## formation of Al(CH3CH)(C2H5)2 and HCl from Al(C2H5)3 and a free Cl atom via gas-phase abstraction
PW6B95-D3(BJ) on a saddle from the learned potential OrbMol-v2 results
remark: not checked against measurements; DFT didn't confirm this saddle
TS electronic energy relative to isolated reactants (doublet surface): -69.8 kJ/mol

## dissociation step *SiH2OCH(CH3)2 → *CH3CH(CH3)O + *SiH2 on the (0001) facet of Ti5Si3 terminated by both Si and Ti
r2SCAN+rVV10//rev-vdW-DF2 results
remark: the same calculation in rev-vdW-DF2 missed its lab check; run without spin, with rev-vdW-DF2's change with spin added; the program warned about an electronic state; the barrier may be too low, as DFT didn't follow the whole path
forward activation barrier from the adsorbed reactant: 0.60 eV